Calculated properties

Within DFT (PBE), Cs4KGdS4 in I-4 is found to have a formation energy from the elements of -1.32 eV/atom.

Mo3N4S7Cl4 in P1 was studied in r2SCAN+rVV10, where its formation energy from the elements equals -0.62 eV/atom.

Within DFT (r2SCAN), URuB (uranium ruthenium boride) in Pnma (non-spin-polarized) is found to have a formation energy from the elements of -0.26 eV/atom.

Within r2SCAN+U, RbMn₂O₃ (rubidium manganese oxide) in C222₁ is found to have a formation energy from the elements of -1.70 eV/atom.

Within DFT (r2SCAN), colquiriite-type CoCaLiF₆ is found to have a formation energy from the elements of -3.03 eV/atom.

Within r2SCAN+rVV10, FeCrO₄H₂ in Pm is found to have a formation energy from the elements of -1.73 eV/atom.

Within DFT (PBE), Li₁₀Be₂O₇ (lithium beryllium oxide) in P1̄ is found to have a formation energy from the elements of -1.99 eV/atom.

La2Pd3Si5 in Ibam was studied in DFT (r2SCAN), where its formation energy from the elements equals -0.87 eV/atom.

Co₂Cr₃O₁₂ (cobalt chromium oxide) in P622 (non-spin-polarized) was studied in r2SCAN+U, where its formation energy from the elements equals -1.30 eV/atom.

Within DFT (r2SCAN), Pr3Ru3I in P-62m is found to have a formation energy from the elements of -0.46 eV/atom.

Ni3S2 in P213 was studied in DFT (r2SCAN), where its formation energy from the elements equals -0.30 eV/atom. In experiments on Ni3S2 (hexagonal, R32), the formation enthalpy is -0.4484 eV/atom (298 K).

Within DFT (PBE), the Sc-Ir-Ga compound Sc₃Ir₅Ga₂ in R3̄m is found to have a formation energy from the elements of -0.82 eV/atom.